When a statistically disordered mixed crystal of NixSn1−xO (x = 0.875) (Fm-3m, no. 225) is calculated with r²SCAN+U, the average sphere-integrated spin moment magnitude per Ni atom is 1.64 Bohr magnetons.
When a random alloy of Co2Mn0.25V0.75Al (Fm-3m) is calculated with r2SCAN, the average sphere-integrated spin moment magnitude per Co atom is 1.05 Bohr magnetons, the average sphere-integrated spin moment magnitude per V atom is 0.15 Bohr magnetons and the average sphere-integrated spin moment magnitude per Mn atom is 3.30 Bohr magnetons.
We ran r²SCAN+U on a statistically disordered mixed crystal of NixMn1−xO (x = 0.75) (Fm-3m, no. 225) and found that its average sphere-integrated spin moment magnitude per Ni atom is 1.65 Bohr magnetons and its average sphere-integrated spin moment magnitude per Mn atom is 4.16 Bohr magnetons.
When a statistically disordered mixed crystal of HgxV1−xSe (x = 0.633) (F-43m, no. 216) is calculated with r²SCAN+rVV10, the average sphere-integrated spin moment magnitude per V atom is 2.30 Bohr magnetons.
When a random alloy of Pt0.85Mo0.15Se2 (P-3m1) is calculated with r²SCAN+rVV10, the average sphere-integrated spin moment magnitude per Mo atom is 0.93 Bohr magnetons.
We ran r2SCAN on a statistically disordered mixed crystal of LaTiCrAl20 (Fd-3m, no. 227) and found that its average sphere-integrated spin moment magnitude per Cr atom is 1.60 Bohr magnetons.
We ran r2SCAN on a random alloy of Ti0.75V0.25O2 (Pbca) and found that its average sphere-integrated spin moment magnitude per V atom is 0.74 Bohr magnetons.
When a statistically disordered mixed crystal of NixFe1−xTiO3 (x = 0.5) (R-3, no. 148) is calculated with r²SCAN+U, the average sphere-integrated spin moment magnitude per Fe atom is 3.41 Bohr magnetons and the average sphere-integrated spin moment magnitude per Ni atom is 1.70 Bohr magnetons.
When a random alloy of YTi0.5Mn0.5O3 (Pnma) is calculated with r²SCAN+U, the average sphere-integrated spin moment magnitude per Mn atom is 4.10 Bohr magnetons and the average sphere-integrated spin moment magnitude per Ti atom is 0.07 Bohr magnetons.
When a statistically disordered mixed crystal of (NixMg1−x)2V2O7 (x = 0.25) (P2_1/c, no. 14) is calculated with r²SCAN+U, the average sphere-integrated spin moment magnitude per Ni atom is 1.69 Bohr magnetons.
When a statistically disordered mixed crystal of HgxV1−xSe (x = 0.733) (F-43m, no. 216) is calculated with r²SCAN+rVV10, the average sphere-integrated spin moment magnitude per V atom is 2.26 Bohr magnetons.
We ran r²SCAN+U on a random alloy of GdTi0.625Sc0.375O3 (Pnma) and found that its average sphere-integrated spin moment magnitude per Gd atom is 6.84 Bohr magnetons and its average sphere-integrated spin moment magnitude per Ti atom is 0.66 Bohr magnetons.
When a statistically disordered mixed crystal of GdVxGa1−xO3 (x = 0.5) (Pnma, no. 62) is calculated with r²SCAN+U, the average sphere-integrated spin moment magnitude per Gd atom is 6.85 Bohr magnetons and the average sphere-integrated spin moment magnitude per V atom is 1.50 Bohr magnetons.
When a statistically disordered mixed crystal of Ti2.25Fe0.75AlC (Pm-3m, no. 221) is calculated with r2SCAN, the average sphere-integrated spin moment magnitude per Fe atom is 2.49 Bohr magnetons and the average sphere-integrated spin moment magnitude per Ti atom is 0.09 Bohr magnetons.
When a statistically disordered mixed crystal of InxMo1−xN (x = 0.625) (P6_3mc, no. 186) is calculated with r2SCAN (remark: The cell didn't keep the structure that is given, since its atoms moved up to 1.7 Å from their sites and it was strained by 5%, so its values are those of a distorted form), the average sphere-integrated spin moment magnitude per Mo atom is 0.17 Bohr magnetons.
When a random alloy of MnCo0.5Ni0.5Si (Pnma) is calculated with r2SCAN, the average sphere-integrated spin moment magnitude per Mn atom is 3.22 Bohr magnetons, the average sphere-integrated spin moment magnitude per Co atom is 0.75 Bohr magnetons, the average sphere-integrated spin moment magnitude per Ni atom is 0.15 Bohr magnetons and the average sphere-integrated spin moment magnitude per Si atom is 0.11 Bohr magnetons.
When a statistically disordered mixed crystal of Si2.25Fe0.75N4 (P6_3/m, no. 176) is calculated with r2SCAN, the average sphere-integrated spin moment magnitude per Fe atom is 2.76 Bohr magnetons.
When a statistically disordered mixed crystal of Co21GaHfB6 (Fm-3m, no. 225) is calculated with r2SCAN, the average sphere-integrated spin moment magnitude per Co atom is 1.41 Bohr magnetons, the average sphere-integrated spin moment magnitude per Hf atom is 0.17 Bohr magnetons and the average sphere-integrated spin moment magnitude per B atom is 0.09 Bohr magnetons.
We ran r2SCAN on a statistically disordered mixed crystal of (GdxBi1−x)2Sn2O7 (x = 0.625) (Fd-3m, no. 227) (remark: The cell didn't keep the structure that is given, since the atoms of one kind of site moved 0.17 Å together, so its values are those of a distorted form) and found that its average sphere-integrated spin moment magnitude per Gd atom is 6.85 Bohr magnetons.
We ran r²SCAN+U on a statistically disordered mixed crystal of GdTixGa1−xO3 (x = 0.5) (Pnma, no. 62) and found that its average sphere-integrated spin moment magnitude per Gd atom is 6.84 Bohr magnetons and its average sphere-integrated spin moment magnitude per Ti atom is 0.66 Bohr magnetons.
When a random alloy of La0.375Y0.625VO3 (P21/c) is calculated with r²SCAN+U, the average sphere-integrated spin moment magnitude per V atom is 1.51 Bohr magnetons.
When a statistically disordered mixed crystal of LuxY1−xVO3 (x = 0.125) (Pnma, no. 62) is calculated with r²SCAN+U, the average sphere-integrated spin moment magnitude per V atom is 1.52 Bohr magnetons.
When a statistically disordered mixed crystal of VCrWO6 (P4_2/mnm, no. 136) is calculated with r²SCAN+U, the average sphere-integrated spin moment magnitude per Cr atom is 2.42 Bohr magnetons and the average sphere-integrated spin moment magnitude per V atom is 1.49 Bohr magnetons.
When a random alloy of Gd0.25Y1.75Ti2O7 (Fd-3m) is calculated with r2SCAN, the average sphere-integrated spin moment magnitude per Gd atom is 6.83 Bohr magnetons.
When a random alloy of Si0.967Nb0.033C (F-43m) is calculated with r2SCAN, the average sphere-integrated spin moment magnitude per Nb atom is 0.22 Bohr magnetons.
We ran r²SCAN+U on a statistically disordered mixed crystal of SrMoxGe1−xO3 (x = 0.75) (P4/mmm, no. 123) and found that its average sphere-integrated spin moment magnitude per Mo atom is 1.02 Bohr magnetons.
When a statistically disordered mixed crystal of YTixV1−xO3 (x = 0.625) (Pnma, no. 62) is calculated with r²SCAN+U, the average sphere-integrated spin moment magnitude per Ti atom is 0.35 Bohr magnetons and the average sphere-integrated spin moment magnitude per V atom is 2.04 Bohr magnetons.
When a statistically disordered mixed crystal of Ti1.5V2.5O7 (P1, no. 1) is calculated with r²SCAN+U, the average sphere-integrated spin moment magnitude per Ti atom is 0.06 Bohr magnetons and the average sphere-integrated spin moment magnitude per V atom is 1.36 Bohr magnetons.
When a statistically disordered mixed crystal of MnCoxNi1−xSi (x = 0.25) (Pnma, no. 62) is calculated with r2SCAN, the average sphere-integrated spin moment magnitude per Mn atom is 3.18 Bohr magnetons, the average sphere-integrated spin moment magnitude per Ni atom is 0.12 Bohr magnetons, the average sphere-integrated spin moment magnitude per Co atom is 0.67 Bohr magnetons and the average sphere-integrated spin moment magnitude per Si atom is 0.11 Bohr magnetons.
We ran r²SCAN+U on a random alloy of Lu0.75Y0.25VO3 (Pnma) and found that its average sphere-integrated spin moment magnitude per V atom is 1.52 Bohr magnetons.
When a statistically disordered mixed crystal of Co2FeGa0.25Si0.75 (Fm-3m, no. 225) is calculated with r2SCAN, the average sphere-integrated spin moment magnitude per Co atom is 1.48 Bohr magnetons and the average sphere-integrated spin moment magnitude per Fe atom is 3.05 Bohr magnetons.
We ran r2SCAN on a random alloy of Gd0.125Sc0.875AlO3 (Pnma) and found that its average sphere-integrated spin moment magnitude per Gd atom is 6.82 Bohr magnetons.